Crystal  System  Theory  Remark  ¹⁷O quadrupole coupling C_Q (eQV_zz/h) [MHz]
amorphous InGaZnO4 (cooled at 3 K/ps)  O atom (bonded to 1 In, 1 Ga and 1 Zn; to 2 In, 1 Ga and 1 Zn without the defect; 3.51 Å from the defect) at interstitial H (charge -1; as a hydroxyl; nearest metals Zn at 2.5 Å, Zn at 2.6 Å, Ga at 2.7 Å, Zn at 2.8 Å and Ga at 3.2 Å)  HSE06 on r²SCAN geometries  such values missed their lab check; a learned potential made the glass; metals trap two of the electrons, and in HSE06 such forms are almost never as stable as charge +1; includes a lasting rearrangement of the glass  4.89